Crystal & Symmetry & Functional & Density [g/cm3] & Decomposition energy ΔE$_d$ (compound minus competing phases) [meV/atom] & Atomisation energy per atom [eV atom⁻¹] & N(E$_F$) [per eV per atom] \\
\hline
BaCu8P4 & I4/m & r2SCAN & 6.48 & -33 & 3.95 & 0.29 \\